DFT results

formula, space group, system, functional, remark, result
Cu2InSeS2, Cc, "(010) surface, 11.6 Å film", HSE06, -, electronic density of states near the Fermi level (within about 0.2 eV) 0.428 states/eV per atom
La2Mn2CGe2, C2/m, "(010) surface plane, thickness t = 6.1 Å", r2SCAN, -, electronic density of states near the Fermi level (within about 0.2 eV) 0.432 states/eV per atom; spin polarisation near the Fermi level 35.71 %; maximum local spin moment 3.224 μB
Fe4Rh5Zn, P4/mmm, -, HSEsol, -, electronic density of states near the Fermi level (within about 0.2 eV) 0.227 states/eV per atom; spin polarisation near the Fermi level -33.21 %; maximum local spin moment 3.715 μB
RhAu4, I4/m, "(110) surface plane, thickness t = 13.5 Å", HSE06, -, electronic density of states near the Fermi level (within about 0.2 eV) 0.480 states/eV per atom
CoNi2, -, "(0001) surface slab, approx. thickness: 12 Å, orientation: {111} (parent cubic basis), substitution: Fe for outermost Ni", BLYP, -, electronic density of states near the Fermi level (within about 0.2 eV) 1.384 states/eV per atom; spin polarisation near the Fermi level -69.60 %; maximum local spin moment 2.528 μB
Ir2In5, -, "(001) surface slab, approx. thickness 11 Å, Ga instead of the outermost In", r2SCAN, -, electronic density of states near the Fermi level (within about 0.2 eV) 0.363 states/eV per atom
Zr3O, R-3c, -, r2SCAN+rVV10, -, electronic density of states near the Fermi level (within about 0.2 eV) 0.374 states/eV per atom
AgCu5, Cmmm, "(010) surface, 16.4 Å film", r2SCAN, doubtful, electronic density of states near the Fermi level (within about 0.2 eV) 0.374 states/eV per atom
La2Ni2Ga, P4/mbm, "(100) surface plane, thickness t = 3.6 Å", r2SCAN, doubtful, electronic density of states near the Fermi level (within about 0.2 eV) 0.658 states/eV per atom
SrCa4Mg, -, "(110) film, about 8 Å thick (on the ordered crystal's own axes)", r2SCAN, -, electronic density of states near the Fermi level (within about 0.2 eV) 1.057 states/eV per atom
BaIr2Sn2, Fddd, "(010) surface plane, thickness t = 5.8 Å", r2SCAN+D3(BJ), -, electronic density of states near the Fermi level (within about 0.2 eV) 0.609 states/eV per atom
MgNiIn, Pnma, "(010) surface, 10.7 Å film", HSE03, -, electronic density of states near the Fermi level (within about 0.2 eV) 0.424 states/eV per atom
Ag5Cu2, R-3m, -, r2SCAN, -, electronic density of states near the Fermi level (within about 0.2 eV) 0.265 states/eV per atom
Hf2CN, P4/nmm, "(110) surface, 4.6 Å film", PBEsol, doubtful, electronic density of states near the Fermi level (within about 0.2 eV) 0.322 states/eV per atom
Nb2WMo8, C2/m, "(100) surface plane, thickness t = 7.8 Å", r2SCAN, -, electronic density of states near the Fermi level (within about 0.2 eV) 0.909 states/eV per atom
Pd2InGa, P4/mmm, "(110) surface plane, thickness t = 8.7 Å", r2SCAN, -, electronic density of states near the Fermi level (within about 0.2 eV) 0.366 states/eV per atom
Ta3WRu2, P4/mmm, "(101) surface plane, thickness t = 12.0 Å", HSE06, -, electronic density of states near the Fermi level (within about 0.2 eV) 0.516 states/eV per atom
La3Pt4Ge2, C2/m, -, r2SCAN+SOC, -, electronic density of states near the Fermi level (within about 0.2 eV) 0.589 states/eV per atom
CuGe2As3, Imm2, "(010) surface plane, thickness t = 5.9 Å", r2SCAN, -, electronic density of states near the Fermi level (within about 0.2 eV) 0.217 states/eV per atom
FeNi5Ga2, I4/mmm, "(100) surface plane, thickness t = 9.2 Å", r2SCAN, -, electronic density of states near the Fermi level (within about 0.2 eV) 0.674 states/eV per atom; maximum local spin moment 3.364 μB
MnIr2Al3, P4/mmm, "(110) surface, 8.3 Å film", PBEsol, -, electronic density of states near the Fermi level (within about 0.2 eV) 0.451 states/eV per atom; spin polarisation near the Fermi level -13.52 %; maximum local spin moment 2.987 μB
Cu2ZnAl2, Pmmn, "(100) surface plane, thickness t = 4.1 Å", HISS, doubtful, electronic density of states near the Fermi level (within about 0.2 eV) 0.342 states/eV per atom
Y8Zn2In, C2/m, "(110) surface, 9.6 Å film", PBEsol, -, electronic density of states near the Fermi level (within about 0.2 eV) 1.291 states/eV per atom
ThSe, -, "(110) surface slab, approx. thickness 10 Å, Hf instead of the outermost Th", r2SCAN, -, electronic density of states near the Fermi level (within about 0.2 eV) 0.590 states/eV per atom
Lu2Ni2In, P4/mbm, "(100) surface, 3.6 Å film", HSE06, -, electronic density of states near the Fermi level (within about 0.2 eV) 0.524 states/eV per atom
Mg5LaAg4, P4/mmm, -, HSE06, -, electronic density of states near the Fermi level (within about 0.2 eV) 0.422 states/eV per atom
SnPtGe, F-43m, "(110) surface plane, thickness t = 4.4 Å", optB88-vdW, -, electronic density of states near the Fermi level (within about 0.2 eV) 0.479 states/eV per atom
IrNiSn4, P4/mmm, "(101) surface, 14.5 Å film", r2SCAN, -, electronic density of states near the Fermi level (within about 0.2 eV) 0.312 states/eV per atom
W2PtPd3, -, "(110) surface slab, roughly 9 angstroms thick, using the ordered phase's crystallographic axes, outermost palladium atoms replaced by silver", r2SCAN, -, electronic density of states near the Fermi level (within about 0.2 eV) 0.549 states/eV per atom
Y2PdGa2, C2/m, "(010) surface plane, thickness t = 4.3 Å", HSE06, -, electronic density of states near the Fermi level (within about 0.2 eV) 0.626 states/eV per atom
MnIr3, Pm-3m, "(111) surface, 4.4 Å film", PBEsol, -, electronic density of states near the Fermi level (within about 0.2 eV) 1.306 states/eV per atom; spin polarisation near the Fermi level 31.48 %; maximum local spin moment 3.047 μB
CrCo5, C2/m, "(100) surface plane, thickness t = 7.3 Å", PBEsol, doubtful, electronic density of states near the Fermi level (within about 0.2 eV) 1.344 states/eV per atom; spin polarisation near the Fermi level -46.79 %; maximum local spin moment 1.447 μB